CuAg3O4 (Fmmm) by HSE06 hybrid DFT (remark: doubtful: it relaxed to a cell whose proportions differ from the given one's by over 8%) → maximum phonon frequency at Γ (simulation cell) 639.8 cm⁻¹, mixing energy relative to AgO and CuO in the P42/mmc structure -88.29 meV atom⁻¹
Ca2TiGeO6 (I4/m) by rigid-ion Morse (force field) → maximum phonon frequency at Γ (simulation cell) 937.8 cm⁻¹
actinium oxychloride (AcOCl) (P4/nmm, no. 129) by r2SCAN meta-GGA → maximum phonon frequency at Γ (simulation cell) 492.9 cm⁻¹
Mg8SbAs3N2 (Amm2, no. 38) by PET-OMAD-S (machine-learned potential) → maximum phonon frequency at Γ (simulation cell) 561.6 cm⁻¹, mixing energy relative to Mg4Sb2N and Mg4As2N in the I4/mmm structure 13.43 meV atom⁻¹
TaNb3Zn4 (I4mm, no. 107) by SevenNet-0 (machine-learned potential) (remark: doubtful: it relaxed to a cell whose proportions differ from the given one's by over 8%) → maximum phonon frequency at Γ (simulation cell) 177.2 cm⁻¹
U2ReAl3 (P63/mmc, no. 194) by SevenNet-0 (machine-learned potential) → maximum phonon frequency at Γ (simulation cell) 401.5 cm⁻¹
La4Ag6CuNi (Fmm2, no. 42) by MACE-MPA-0 (machine-learned potential) → maximum phonon frequency at Γ (simulation cell) 164.7 cm⁻¹
LaAl2SnSi (Cmcm, no. 63) by PET-OMat-S (machine-learned potential) → maximum phonon frequency at Γ (simulation cell) 336.7 cm⁻¹
ZnCdSb2Te4Cl2 (C2/m, no. 12) by PET-MAD-S 1.6 (machine-learned potential) → maximum phonon frequency at Γ (simulation cell) 211.4 cm⁻¹
LiBa2Sr2Bi3O12 (Fmmm, no. 69) by MACE-MPA-0+D3(BJ) (machine-learned potential) → maximum phonon frequency at Γ (simulation cell) 706.5 cm⁻¹
Al2BN3 (Amm2, no. 38) by r2SCAN+rVV10 → maximum phonon frequency at Γ (simulation cell) 1192 cm⁻¹
Pb8Cd2SeS5Te4 (Cm, no. 8) by SevenNet-0 (machine-learned potential) → maximum phonon frequency at Γ (simulation cell) 217.6 cm⁻¹, mixing energy relative to Pb4CdSe3Te2 and Pb4CdS3Te2 in the R-3m structure -0.806 meV atom⁻¹
Mn4Ir2Rh4Pt2AlGa3 (Fmm2) by SevenNet-0 (machine-learned potential) → maximum phonon frequency at Γ (simulation cell) 249.5 cm⁻¹, mixing energy relative to Mn2IrRh2PtAl2 and Mn2IrRh2PtGa2 in the P-4m2 structure -1.017 meV atom⁻¹
Sn5SiN8 (Pm, no. 6) by MACE-MPA-0 (machine-learned potential) → maximum phonon frequency at Γ (simulation cell) 796.8 cm⁻¹, mixing energy relative to Si3N4 and Sn3N4 in the P63/m structure 52.98 meV atom⁻¹
LaPrRh6B4 (P6/mmm, no. 191) by SevenNet-l3i5 (machine-learned potential) → maximum phonon frequency at Γ (simulation cell) 689.7 cm⁻¹, mixing energy relative to PrRh3B2 and LaRh3B2 in the P6/mmm structure 0.152 meV atom⁻¹
Al4Ga2PN5 (C2, no. 5) by DFT (PBEsol) → maximum phonon frequency at Γ (simulation cell) 686.8 cm⁻¹
KSrCaBiO5 (Imm2) by MACE-MPA-0 (machine-learned potential) → maximum phonon frequency at Γ (simulation cell) 607.6 cm⁻¹
LaScV2O8 (I-4m2, no. 119) by MACE-MPA-0 (machine-learned potential) → maximum phonon frequency at Γ (simulation cell) 887.2 cm⁻¹, mixing energy relative to LaVO4 and ScVO4 in the I41/amd structure 52.54 meV atom⁻¹
LiH3S2 (C2/m) by MACE-MPA-0+D3(BJ) (machine-learned potential) (remark: doubtful: it relaxed to a cell whose proportions differ from the given one's by over 8%) → maximum phonon frequency at Γ (simulation cell) 2539 cm⁻¹
W2TiHf2N5 (Imm2) by SevenNet-0 (machine-learned potential) → maximum phonon frequency at Γ (simulation cell) 548.5 cm⁻¹
Hg2Zn2S2TeSe (Cm, no. 8) by PET-MAD-S 1.6+D3(BJ) (machine-learned potential) → maximum phonon frequency at Γ (simulation cell) 274.8 cm⁻¹, mixing energy relative to HgZnSSe and HgZnSTe in the Cm structure 4.083 meV atom⁻¹
Cd2HfTiO6 (R3) by DFT (PBEsol) → maximum phonon frequency at Γ (simulation cell) 667.9 cm⁻¹, median of the optical transition energies 6.773 eV, mixing energy relative to CdHfO3 and CdTiO3 in the R-3 structure 5.660 meV atom⁻¹
Yb2Sb4O8BrCl (I4/mmm, no. 139) by SevenNet-0 (machine-learned potential) → maximum phonon frequency at Γ (simulation cell) 498.3 cm⁻¹, mixing energy relative to YbSb2O4Br and YbSb2O4Cl in the P4/mmm structure 0.950 meV atom⁻¹
ZrFeNiPd3 (R3m, no. 160) by PET-OMat-S (machine-learned potential) → maximum phonon frequency at Γ (simulation cell) 346.0 cm⁻¹
YAgTeS (Cmm2, no. 35) by BEEF-vdW → maximum phonon frequency at Γ (simulation cell) 284.9 cm⁻¹, mixing energy relative to YAgS2 and YAgTe2 in the P-421m structure 22.75 meV atom⁻¹
In2Ga2SeS3 (Fmm2, no. 42) by PET-OMat-S (machine-learned potential) → maximum phonon frequency at Γ (simulation cell) 350.3 cm⁻¹
Ag6SbAsO8 (P23, no. 195) by MACE-MPA-0 (machine-learned potential) → maximum phonon frequency at Γ (simulation cell) 686.6 cm⁻¹
BaSrNi2O6 (P-6m2, no. 187) by HISS+SOC → maximum phonon frequency at Γ (simulation cell) 712.2 cm⁻¹
BaSr2V3O9 (P-3m1) by MACE-MPA-0 (machine-learned potential) → maximum phonon frequency at Γ (simulation cell) 569.0 cm⁻¹
Li2SOH2 (Pmn21, no. 31) by SevenNet-l3i5 (machine-learned potential) (remark: doubtful: it relaxed to a cell whose proportions differ from the given one's by over 8%) → maximum phonon frequency at Γ (simulation cell) 3683 cm⁻¹, mixing energy relative to LiOH and LiSH in the Ama2 structure 49.06 meV atom⁻¹
Ba3CaPd2O6 (C2, no. 5) by MACE-MPA-0 (machine-learned potential) → maximum phonon frequency at Γ (simulation cell) 473.8 cm⁻¹, mixing energy relative to Ba2PdO3 and Ca2PdO3 in the Immm structure 33.06 meV atom⁻¹
AgGaSO (I212121, no. 24) by SevenNet-l3i5 (machine-learned potential) → maximum phonon frequency at Γ (simulation cell) 617.6 cm⁻¹, mixing energy relative to AgGaS2 and AgGaO2 in the I-42d structure 27.51 meV atom⁻¹